Calculated properties

[PET-OMat-S+D3(BJ) (machine-learned potential)] Cd3 S4 Te1 Zn2 (space group R3m) (remark: without LO-TO splitting): top zone-centre optical mode = 324 cm⁻¹
[MACE-MPA-0 (machine-learned potential)] Ca4YScSe6 (calcium yttrium scandium selenide) (space group C2/m) (remark: without LO-TO splitting): top zone-centre optical mode = 201 cm⁻¹